Calculated properties

We ran HISS on a Si dangling bond (three C back bonds) near the interface of SiO2 with the polar faces of 4H-SiC (0.8 Å into the 4H-SiC from interface 1, the Si face, (0001), of 4H-SiC against SiO2, total charge -1, reaction: Si-H + H in a bond of the channel → bare Si + H2) (remark: one path at one site in one model; the bonds that change differ from those named; an end point may not be fully relaxed; more than one step, with one saddle converged; the path dips below its end; the same calculation in HSE06 missed its lab check) and found that its reverse barrier is 1.01 eV.

We ran HSE06-D3(BJ)//r2SCAN+rVV10 on the reaction Si2Cl6 → SiCl3* + SiCl3* (dissociative adsorption; SiCl3 = trichlorosilyl) on bare β-Si3N4(0001) (1.50 nm² cell) (remark: r2SCAN+rVV10 missed its lab check on barriers; other bonds change too) and found that its reverse barrier is 3.69 eV.

When oxygen vacancy near the a-ZrO2/a-SiO2 interface (1.2 Å into the amorphous ZrO2 from interface 1, total charge +1, reaction: H in the O vacancy → the vacancy + H on a nearby anion) is calculated with HISS (remark: one path at one site in one model; an end point may not be fully relaxed; more than one step, with one saddle converged; the products have a lower arrangement; not checked against measurements), the reverse barrier is 0.33 eV.

We ran RPBE//r2SCAN+rVV10 on the reaction Sb (second layer) + Si (top layer) → Sb (top layer) + Si (second layer) (direct exchange between the top two layers; the two bonded atoms swap places directly, with no adatom or vacancy to help) on clean Si(001)-2×1 at an in-plane strain of +1.5% (periodic surface cell, 2.44 nm²) (remark: not checked against measurements; a bare dimer is flat rather than buckled in some state; a structure isn't fully relaxed; its electronic state is in doubt; on this stretched face a flat dimer may be lower) and found that its barrier for the back reaction out of an intermediate is 1.78 eV.

When V_O defect in the interface region of a-SiO2 on a-InGaZnO4, interface model 2 (3.4 Å into the amorphous InGaZnO4 from interface 2, total charge +2, reaction: H in the O vacancy + H on a nearby anion → the vacancy + H2) is calculated with r2SCAN (remark: one path at one site in one model; the end is hardly a minimum; the products have a lower arrangement; not checked against measurements), the reverse barrier is 0.00 eV and the E_FS − E_IS is 1.58 eV.

We ran HSE06-D3(BJ)//r2SCAN+rVV10 on the etch step (*O)2SiF2 + HF(g) + H2O(g) → (*O)SiF3 + *OH + H2O(g) (HF breaking the Si-O back bond, with H2O as the proton's relay) on α-quartz SiO2(0001) with 9.7 geminal silanols per nm² (1.44 nm² cell) (remark: r2SCAN+rVV10 missed its lab check on barriers; a higher saddle may lie on the way; a lower path may exist; the saddle covers only a later part of the step; the saddle covers only part of the step) and found that its transition-state energy relative to the adsorbed products is 0.55 eV.

We ran RPBE//r2SCAN+rVV10 on the reaction GeH3SiH3(g) → GeH3* + SiH3* (dissociative adsorption) at two neighbouring rebonded atoms at a step's foot (bare Si and bare Si) on stepped Si(001)-(2×1) with rebonded SB steps, H-terminated except at the reaction site (periodic surface cell, 4.73 nm²) (remark: r2SCAN+rVV10 missed its lab check on barriers; other bonds change too; the product isn't quite the equation's) and found that its reverse barrier is 1.13 eV.

We ran ωB97M-V//r2SCAN+rVV10 on the reaction O-H* + ZrCp(NMe2)3 → O-Zr(C5H5)(NMe2)2* + HNMe2 (first ligand exchange) on OH-terminated amorphous HfO2 (6.7 OH/nm²) (periodic surface cell, 1.19 nm²) (remark: r2SCAN+rVV10 missed its lab check on barriers; a barrierless path may exist; one patch of a glass that a learned potential made; other bonds change too) and found that its energy barrier of the reverse surface reaction, from adsorbed products is 0.77 eV and its overall activation energy, largest rise from any state to a later one, with desorption included is 0.69 eV.

When an O vacancy near the interface of SiO2 on Si(001) (model 2) (1.4 Å into the amorphous SiO2 from interface 1, total charge 0, reaction: Si-Si + H2O → Si-OH + H-Si) is calculated with RPBE (remark: one path at one site in one model; not checked against measurements), the reverse barrier is 2.10 eV.

We ran r2SCAN on an N DB with two Si back bonds near the Si3N4/Al0.25Ga0.75N interfaces on the polar faces (2.4 Å into the amorphous Si3N4 from interface 2, the N face, (000-1), of Al0.25Ga0.75N against Si3N4, total charge 0, reaction: N• + H2 → N-H + H) (remark: one path at one site in one model; an end point may not be fully relaxed; the end differs between HSE06 and r2SCAN; not checked against measurements) and found that its reverse barrier is 0.83 eV and its E_FS − E_IS is 0.09 eV.

When an O vacancy near the interface of amorphous SiO2 on β-Ga2O3(010) (0.8 Å into the β-Ga2O3 from interface 1, total charge +1, reaction: H in the O vacancy → the vacancy + H on a nearby anion) is calculated with r2SCAN (remark: one path at one site in one model; an end point may not be fully relaxed; the products have a lower arrangement; not checked against measurements), the reverse barrier is 0.92 eV and the E_FS − E_IS is 0.82 eV.

We ran HISS on an As dangling bond (backed by two Ga and one As) near the interface of Al2O3 on As-terminated GaAs(001) (1.6 Å into the GaAs from interface 2, the lower As-terminated (001) face of GaAs against Al2O3, total charge 0, reaction: As• + H2 → As-H + H) (remark: one path at one site in one model; the bonds that change differ from those named; the released atom ends up bonded, not free; not checked against measurements) and found that its reverse barrier is 0.50 eV.

When regular Ga–O bond near the interface between amorphous InGa3Zn2O8 and amorphous HfO2 on top of it (2.2 Å into the amorphous InGa3Zn2O8 from interface 1, total charge 0, reaction: Ga-O + HF → Ga-F + H-O) is calculated with HISS (remark: one path at one site in one model; the bonds that change differ from those named; an end point may not be fully relaxed; more than one step, with one saddle converged; the path dips below its end; the products have a lower arrangement; not checked against measurements), the reverse barrier is 0.55 eV.

When the etch step (*Si)GeCl3 → *SiCl + GeCl2(g) (GeCl2 leaving; once the site has reacted with 2 HCl) on Si0.5Ge0.5(100)-(2×1):Cl (one Cl per dimer atom) (Ge–Cl = 2.15/2.16/2.16 Å and Ge–Si = 2.45 Å at the reacting Ge before scission of its 2.16 and 2.45 Å bonds, 1.22 nm² supercell) is calculated with HSE06-D3(BJ)//r2SCAN+rVV10 (remark: r2SCAN+rVV10 missed its lab check on barriers; includes the strain of a crowded layer; may include the relief of strain in an etched pit; one random arrangement of the alloy), the backward activation energy E_a,b (adsorbed products as reference) is 1.08 eV.

When a near-interface Si dangling bond with one Si–Si and two Si–O back bonds in a stack of SiO2 on Si0.75Ge0.25(110) coherently strained to Si (1.4 Å into the amorphous SiO2 from interface 1, total charge 0, reaction: Si• + H2O → Si-OH + H) is calculated with r2SCAN+rVV10 (remark: one path at one site in one model; the released atom ends up bonded, not free; an end point may not be fully relaxed; more than one step, with one saddle converged; not checked against measurements), the reverse barrier is 1.06 eV.

We ran r2SCAN on an O vacancy near the interface of amorphous Al2O3 on amorphous In3GaZn2O8 (2.2 Å into the amorphous Al2O3 from interface 1, total charge 0, reaction: the O vacancy + H2 → 2 H on its cations) (remark: one path at one site in one model; may include a change elsewhere in the stack; not checked against measurements) and found that its reverse barrier is 0.28 eV.